Computed values

We ran PBEsol on Cd3 Mg1 S3 Te1 [#8] and found that its longitudinal speed of sound in a polycrystal is 4.039 km/s, its transverse speed of sound in a polycrystal is 1.872 km/s and its elastic Debye temperature is 211.1 K. We ran HSE06+BSE on AlNbO4 [F-43m] (at 2 GPa) and found that its energy of the lowest bright exciton is 4.185 eV and its refractive index at 589 nm with excitons is 1.615. When Br2 Li1 Na1 [#123] is calculated with PET-OMAD-S (machine-learned potential), the volume is 23.2 Å³/atom. We ran MACE-MPA-0 (machine-learned potential) on Y2OH4 [R-3m] and found that its elastic constant C44 is 54.15 GPa, its Poisson's ratio (Hill average) is 0.248, its longitudinal speed of sound in a polycrystal is 6.445 km/s, its transverse speed of sound in a polycrystal is 3.731 km/s and its elastic Debye temperature is 573.4 K. We ran r²SCAN-L on PtPd2Cu [P4/mmm] and found that its volume is 14.6 Å³/atom. When Al1 Ir1 La1 [#189] is calculated with HSE06 (remark: doubtful: it includes the strain energy of another functional's geometry), the energy of formation is -0.88 eV/atom. We ran r²SCAN on Hf2 Pt3 [#139] and found that its volume is 17.6 Å³/atom. We ran HSE06+D3(BJ) on As1 Hg2 I2 [#2] (at 6 GPa) and found that its computed smallest direct gap is 1.897 eV. When Si3GeSn2 [P3m1] (-0.75% biaxial strain in the (0001) plane) is calculated with HSE06, the computed band gap is 0.55 eV. When SrAgZnGe2 [I-4m2] is calculated with HSE06 (remark: without LO-TO splitting), the top optical phonon is 231 cm-1. We ran PBEsol on Ag1 Ga2 Ti1 [#123] and found that its volume is 15.6 Å³/atom. In experiments on unstrained PdSb2 (pyrite, Pa-3), the density is 8.625 g/cm³ (298 K). When PdSb2 [Pnnm] (+1.2% uniaxial strain along [010]) is calculated with r²SCAN, the lattice constant a is 5.313 Å, the lattice constant b is 6.660 Å, the lattice constant c is 4.079 Å, the density is 8.053 g/cm³, the mean distance to the nearest neighbour is 2.677 Å and the shortest distance from Sb to its first shell of neighbours is 2.677 Å. We ran r²SCAN+rVV10 on Cs1 P2 Rb1 Zn2 [#164] and found that its energy of formation is -0.55 eV/atom. We ran EAM (force field) on C16 Zr2Ni (+1.5% uniaxial strain along [110]) (remark: without LO-TO splitting) and found that its top optical phonon is 263 cm-1. We ran PBEsol on Ge1 O4 Pt1 [#10] and found that its bulk modulus is 229 GPa. When Ba2 Cd1 Ni1 [#160] is calculated with LDA, the energy of formation is -0.10 eV/atom.